First-principles data

Task: estimate the HSE06 result for Cs3KW2S8 (P-3m1).
Answer: calculated least direct gap 3.04 eV, calculated band gap with spin-orbit coupling 3.01 eV and calculated least direct gap with spin-orbit coupling 3.02 eV

Q: What does r2SCAN+rVV10 give for triclinic C20H10O18Sm2 (P-1)?
A: The elastic constant (C24) is -18.9 GPa, the elastic constant (C25) is 0.6 GPa, the elastic constant (C26) is -11.6 GPa, the elastic constant (C34) is -2.1 GPa, the elastic constant (C35) is -3.8 GPa and the elastic constant (C36) is -1.1 GPa.

Q: What does r²SCAN give for orthorhombic CoCu2 (Cmcm)?
A: The plasma frequency is 5.08 eV, the rms Fermi velocity is 4.83 ×10⁵ m/s, the resistivity times mean free path is 10.1 ×10⁻¹⁶ Ω m², the lowest plasma frequency is 3.54 eV, the highest plasma frequency is 6.24 eV and the resistivity times mean free path along best axis is 7.10 ×10⁻¹⁶ Ω m².

Q: What does r2SCAN+SOC give for orthorhombic CuTaSe3 (Pnma)?
A: The valence spin splitting is 0.00 meV, the valence spin splitting coefficient α is 0.00 eV Å, the conduction spin splitting is 0.00 meV and the conduction spin splitting coefficient α is 0.00 eV Å.

Task: estimate the r²SCAN result for monoclinic MgPd2ZnGa (P21/m).
Answer: reflectance (450 nm) 47 %, reflectance (550 nm) 56 %, reflectance (633 nm) 64 % and reflectance (650 nm) 66 %

Q: What does r²SCAN give for cubic NiIrCuGa (F-43m)?
A: The mean Bader basin volume (Ni) is 11.2 Å³, the mean Bader basin volume (Ir) is 18.1 Å³, the mean Bader basin volume (Cu) is 10.2 Å³ and the mean Bader basin volume (Ga) is 10.5 Å³.

Q: What does r²SCAN give for tetragonal Y4TiCo5 (P4/mmm)?
A: The mean Bader basin volume (Y) is 15.4 Å³, the mean Bader basin volume (Ti) is 11.6 Å³ and the mean Bader basin volume (Co) is 21.5 Å³.

Task: estimate the r²SCAN result for orthorhombic ZrRhAs (Pnma).
Answer: sunlight absorbed by an opaque piece 46 %, daylight through a 10 nm film 20 %, width of hyperbolic range 0.00 eV and mean interband ε2 from 800 to 2500 nm 28

Task: estimate the r2SCAN+U+rVV10 result for Hg3VSe2F6 (C2/m).
Answer: formation energy -1.9 eV per atom

Q: What does r2SCAN+rVV10 give for triclinic BaAsSe2F (P-1)?
A: The mean Bader basin volume (Ba) is 24.3 Å³, the mean Bader basin volume (As) is 24.4 Å³, the mean Bader basin volume (Se) is 33.4 Å³ and the mean Bader basin volume (F) is 14.4 Å³.

Q: What does r2SCAN+U give for monoclinic Na4CoO3 (Cc)?
A: The energy above hull is 0.0 meV/atom and the density is 2.85 g/cm³.

Task: estimate the r²SCAN result for hexagonal CoGe (P63/mmc).
Answer: interband ε2 (3 eV) 9.6 and interband ε2 (5 eV) 17

Task: estimate the r²SCAN result for Nb2Co5ZnB2 (P4/mbm).
Answer: magnetic moment 0.0 μB per atom

Q: What does r²SCAN give for orthorhombic Y2In3 (Fdd2)?
A: The elastic constant (C11) is 117 GPa, the elastic constant (C12) is 37.7 GPa, the elastic constant (C13) is 37.3 GPa, the elastic constant (C22) is 114 GPa, the elastic constant (C23) is 44.4 GPa and the elastic constant (C33) is 111 GPa.

Q: What does r²SCAN give for orthorhombic Zr3Zn5 (Cmmm)?
A: The unscreened plasma energy of free electrons is 3.57 eV, the least unscreened plasma energy over polarisations is 3.34 eV, the lowest plasmon is 14.97 eV, the sunlight absorbed by an opaque piece is 45 %, the daylight through a 10 nm film is 22 % and the width of hyperbolic range is 0.00 eV.

Task: estimate the r²SCAN result for Ca2RhGe (Amm2).
Answer: absorption of a small sphere in water (400 to 700 nm) 23 μm²/μm³ and absorption of a small sphere in water (700 to 1350 nm) 5.0 μm²/μm³

Task: estimate the r2SCAN shifted to the HSE06 gap+SOC result for YBi3O4Cl4 (Pmm2).
Answer: refractive index at 589 nm (along a) 2.43, refractive index at 589 nm (along b) 2.44 and refractive index at 589 nm (along c) 2.26

Task: estimate the r2SCAN+U+rVV10 result for Mn3FeO8 (R-3m).
Answer: mean Bader basin volume (Mn) 6.7 Å³, mean Bader basin volume (Fe) 6.8 Å³ and mean Bader basin volume (O) 12.2 Å³

Q: What does r²SCAN give for tetragonal La2Co2SnSi (P4mm)?
A: The log moment slope with log volume is 1.26 and the hydrostatic bulk modulus is 59.7 GPa.

Task: estimate the r2SCAN+rVV10 result for monoclinic C9H14N2O6 (P21).
Answer: electrons per atom (filled shells, C 2p) 2.5, band centre from the valence band top (filled shells, C 2p) -5.39 eV, electrons per atom (filled shells, H 1s) 0.6, band centre from the valence band top (filled shells, H 1s) -5.89 eV, electrons per atom (filled shells, O 2p) 4.7 and band centre from the valence band top (filled shells, O 2p) -3.53 eV

Q: What does r²SCAN give for Mn3Ni9Ga4 (P4/mmm)?
A: The nearest neighbours (Ni–Ni) is 2.46 Å, the nearest neighbours (Ni–Ga) is 2.49 Å and the nearest neighbours (Mn–Ni) is 2.51 Å.

Q: What does r2SCAN+rVV10 give for monoclinic Na2PuSnCl8 (P2/m)?
A: The distance to the next valence band of its spin is 0.14 eV.

Task: estimate the r2SCAN+U result for Sr2NiF8 (C2/m) (remark: elastically unstable).
Answer: density 4.01 g/cm³

Task: estimate the HSE06 result for RbCd4As3 (R-3m).
Answer: calculated band gap 0.1 eV

Task: estimate the r²SCAN result for the 121Sb Mössbauer spectrum of Ba6Au3Sb (P21/m).
Answer: isomer shift against InSb (Sb) 1.01 mm/s, quadrupole coupling (Sb) 1.95 mm/s, field gradient Vzz (Sb) -4.44 ×10²¹ V/m² and field gradient's asymmetry (Sb) 0.38

Q: What does r²SCAN give for tetragonal Ba2AuIn4Sn3 (P-4m2)?
A: The nearest neighbours (In–Sn) is 2.87 Å, the nearest neighbours (Au–In) is 2.89 Å and the nearest neighbours (Ba–Au) is 3.71 Å.

Task: estimate the r²SCAN result for orthorhombic CaGeF4 (Amm2).
Answer: bulk over shear modulus 2.38, longitudinal sound speed 5.29 km/s, transverse sound speed 2.75 km/s, mean sound speed 3.07 km/s, Debye temperature 379 K and minimum lattice thermal conductivity 1.0 W/(m K)

Q: What does r2SCAN+rVV10 shifted to the HSE06 gap give for C8H5NO5 (P21/c)?
A: The onset of direct absorption at 1 per μm is 3.06 eV, the calculated onset above band gap is 0.01 eV, the onset of direct absorption at 10 per μm is 3.07 eV, the direct absorption at 589 nm is 0.00 per μm and the efficiency of an ideal solar cell 0.5 μm thick by direct absorption is 4.0 %.

Q: What does r2SCAN shifted to the HSE06 gap+SOC give for tetragonal Cs2TlBiO4 (I-4)?
A: The refractive index at long wavelengths is 2.22, the electronic permittivity is 4.93, the refractive index at 589 nm is 2.94, the birefringence at long wavelengths is 0.113, the birefringence at 589 nm is 0.000 and the onset of direct absorption at 1 per μm is 1.93 eV.

Task: estimate the r2SCAN+rVV10 result for orthorhombic C6H4CuNO2 (Fdd2).
Answer: calculated least direct gap 1.11 eV

Task: estimate the r²SCAN result for monoclinic CaEu2(BO3)2 (C2/m).
Answer: mean Bader basin volume (Ca) 11.1 Å³, mean Bader basin volume (Eu) 17.9 Å³, mean Bader basin volume (B) 1.6 Å³ and mean Bader basin volume (O) 14.4 Å³

Task: estimate the r²SCAN result for tetragonal Ba2IrZn3Sn4 (P-4m2).
Answer: nearest neighbours (Ir–Sn) 2.70 Å, nearest neighbours (Zn–Sn) 2.70 Å and nearest neighbours (Ba–Ir) 3.58 Å